First-principles data

| Compound | System | Functional | Remark | Result |
|---|---|---|---|---|
| the aqueous cleavage of the Ge-H bond of GeH(GeH3)2-H (a cluster model of germanium) by F⁻ | 6 further explicit waters, etchant at 1 mol/L, direct path with no adduct | ωB97M-V/SMD//B3LYP-D4 | this method missed its lab check | electronic energy of the reactant complex relative to the separated reactants -30.1 kJ/mol; electronic energy of the transition state relative to the separated reactants (Ge-F forms, Ge-H breaks and H transfer) 110.9 kJ/mol; electronic energy of the product complex relative to the separated reactants 17.7 kJ/mol |
| the aqueous cleavage of the Zr-O bond of Zr(OH)3-OZr(OH)3 (a cluster model of ZrO2) by HF2⁻ | 3 further explicit waters, etchant at 1 mol/L, a path on which the metal first binds the new group | ωB97M-V/SMD//B3LYP-D4 | this method missed its lab check; includes the metal's uptake of water; the metal may hold too few waters; forms with a further bridge, which can be much lower, were left out | electronic energy of the reactant complex relative to the separated reactants -124.2 kJ/mol; electronic energy of the first transition state relative to the separated reactants (Zr-F forms) -112.6 kJ/mol; electronic energy of the first intermediate relative to the separated reactants (with the bond whole and a new group other than water on the metal) -179.8 kJ/mol; electronic energy of the second transition state relative to the separated reactants (Zr-F forms) -136.9 kJ/mol; electronic energy of the second intermediate relative to the separated reactants (with the bond whole and a new group other than water on the metal) -219.3 kJ/mol; electronic energy of the third transition state relative to the separated reactants (2 H transfers) -159.5 kJ/mol |
| F⁻-induced Ge–H bond scission in the SiGe model cluster Ge(GeH₃)₂(SiH₃)–H in water | 3 extra explicit H2O, [etchant] = 1 M, direct route, no adduct | ωB97M-V/SMD//B3LYP-D4 | this method missed its lab check | electronic energy of the reactant complex relative to the separated reactants -25.2 kJ/mol; electronic energy of the transition state relative to the separated reactants (Ge-F forms, Ge-H breaks and H transfer) 122.7 kJ/mol; electronic energy of the product complex relative to the separated reactants 27.6 kJ/mol |
| aqueous-phase scission of the tungsten–oxygen bond in WO₂(OH)-OWO₂OH (a molecular model for WO₃) by H₂SO₄ | 1 M pre-complexed etchant, +3 explicit H2O, new metal-ligand bond forms first | ωB97M-V/SMD//B3LYP-D4 | this method missed its lab check; includes the metal's uptake of water; the metal may hold too few waters; forms with a further bridge, which can be much lower, were left out | electronic energy of the reactant complex relative to the separated reactants -77.9 kJ/mol; electronic energy of the first transition state relative to the separated reactants (W-O forms) -64.3 kJ/mol; electronic energy of the first intermediate relative to the separated reactants (with the bond whole and a new group other than water on the metal) -110.6 kJ/mol; electronic energy of the second transition state relative to the separated reactants (W-O forms) -75.9 kJ/mol; electronic energy of the second intermediate relative to the separated reactants (with the bond whole and a new group other than water on the metal) -92.1 kJ/mol; electronic energy of the third transition state relative to the separated reactants (W-O breaks) -40.7 kJ/mol |
| the aqueous cleavage of the Si-Sn bond of Si(OH)3-SnH3 (a cluster model of SiGeSn) by water | 3 further explicit waters, in pure water, associative path | ωB97M-V/SMD//B3LYP-D4 | this method missed its lab check | electronic energy of the reactant complex relative to the separated reactants -39.9 kJ/mol; electronic energy of the first transition state relative to the separated reactants (Si-O forms) -0.7 kJ/mol; electronic energy of the first intermediate relative to the separated reactants (adduct) -2.7 kJ/mol; electronic energy of the second transition state relative to the separated reactants (Si-Sn breaks) 20.8 kJ/mol; electronic energy of the second intermediate relative to the separated reactants (with the bond broken and a new group on the center) 0.5 kJ/mol; electronic energy of the third transition state relative to the separated reactants (Si-O forms) 7.9 kJ/mol |
| Si–Si bond rupture in aqueous medium with HF as the etching species (silicon represented by the cluster Si(SiH₃)₃–SiH₃) | plus 3 explicit H2O, etchant conc. 1 M, proceeding associatively | ωB97M-V/SMD//B3LYP-D4 | this method missed its lab check | electronic energy of the reactant complex relative to the separated reactants -18.0 kJ/mol; electronic energy of the first transition state relative to the separated reactants (Si-F forms) 73.4 kJ/mol; electronic energy of the intermediate relative to the separated reactants (adduct) 53.9 kJ/mol; electronic energy of the second transition state relative to the separated reactants (Si-Si breaks and 2 H transfers) 93.8 kJ/mol; electronic energy of the product complex relative to the separated reactants -67.7 kJ/mol |
| F⁻-mediated aqueous Si–N bond hydrolysis in the Si(OH)₃-NHSiH₃ cluster model of SiN_x | 3 extra explicit H2O, [etchant] = 1 M, direct route, no adduct | ωB97M-V/SMD//B3LYP-D4 | this method missed its lab check | electronic energy of the reactant complex relative to the separated reactants -57.1 kJ/mol; electronic energy of the transition state relative to the separated reactants (Si-O forms, Si-N breaks and H transfer) 19.2 kJ/mol; electronic energy of the product complex relative to the separated reactants -84.1 kJ/mol |
| aqueous-phase Si–Cl bond scission in SiCl₃-Cl by water (aided by HF) | plus 3 explicit H2O, etchant conc. 1 M, proceeding associatively | ωB97M-V/SMD//B3LYP-D4 | this method missed its lab check | electronic energy of the reactant complex relative to the separated reactants -16.5 kJ/mol; electronic energy of the first transition state relative to the separated reactants (Si-F forms and H transfer) -2.0 kJ/mol; electronic energy of the first intermediate relative to the separated reactants (adduct) -60.8 kJ/mol; electronic energy of the second transition state relative to the separated reactants (Si-O forms) -42.6 kJ/mol; electronic energy of the second intermediate relative to the separated reactants (adduct) -73.4 kJ/mol; electronic energy of the third transition state relative to the separated reactants (Si-F breaks and 2 H transfers) -10.3 kJ/mol |
| F⁻-mediated aqueous Si–N bond hydrolysis in the SiF₃-N(SiH₃)₂ cluster model of SiN_x | plus 3 explicit H2O, etchant conc. 1 M, proceeding associatively | ωB97M-V/SMD//B3LYP-D4 | this method missed its lab check | electronic energy of the reactant complex relative to the separated reactants -29.8 kJ/mol; electronic energy of the first intermediate relative to the separated reactants (adduct) -107.7 kJ/mol; electronic energy of the second transition state relative to the separated reactants (Si-O forms) -84.2 kJ/mol; electronic energy of the second intermediate relative to the separated reactants (adduct) -106.1 kJ/mol; electronic energy of the third transition state relative to the separated reactants (2 H transfers) -60.5 kJ/mol; electronic energy of the third intermediate relative to the separated reactants (adduct) -61.9 kJ/mol |
| Si–N bond-breaking reaction of Si(NH₂)₃-NH₂ (a cluster representing silicon nitride) with HF and HCl in water | associative mechanism, 3 additional explicit waters, preformed etchant complex at 1 mol/L | ωB97M-V/SMD//B3LYP-D4 | this method missed its lab check | electronic energy of the reactant complex relative to the separated reactants -119.0 kJ/mol; electronic energy of the first transition state relative to the separated reactants (Si-F forms) -108.1 kJ/mol; electronic energy of the first intermediate relative to the separated reactants (adduct) -213.1 kJ/mol; electronic energy of the second intermediate relative to the separated reactants (adduct) -212.0 kJ/mol; electronic energy of the second transition state relative to the separated reactants (Si-N breaks) -146.4 kJ/mol; electronic energy of the product complex relative to the separated reactants -244.6 kJ/mol |
| the aqueous cleavage of the Si-O bond of SiF3-OPO(OH)2 (a cluster model of phosphosilicate glass) by HF | 3 further explicit waters, etchant at 1 mol/L, associative path | ωB97M-V/SMD//B3LYP-D4 | this method missed its lab check | electronic energy of the reactant complex relative to the separated reactants -63.5 kJ/mol; electronic energy of the first transition state relative to the separated reactants (Si-F forms and H transfer) -55.9 kJ/mol; electronic energy of the first intermediate relative to the separated reactants (adduct) -113.0 kJ/mol; electronic energy of the second transition state relative to the separated reactants (Si-O forms) -97.1 kJ/mol; electronic energy of the second intermediate relative to the separated reactants (adduct) -131.2 kJ/mol; electronic energy of the third transition state relative to the separated reactants (H transfer) -87.9 kJ/mol |
| aqueous cleavage of the Ge-Ge bond of GeH3-GeH3 (a cluster model of germanium) by water | model with 3 extra explicit waters, reacting directly in pure water without forming an adduct | ωB97M-V/SMD//B3LYP-D4 | this method missed its lab check | electronic energy of the reactant complex relative to the separated reactants -18.7 kJ/mol; electronic energy of the intermediate relative to the separated reactants (with the bond broken and a new group on the center) 124.2 kJ/mol; electronic energy of the second transition state relative to the separated reactants (H transfer) 124.7 kJ/mol; electronic energy of the product complex relative to the separated reactants 0.2 kJ/mol |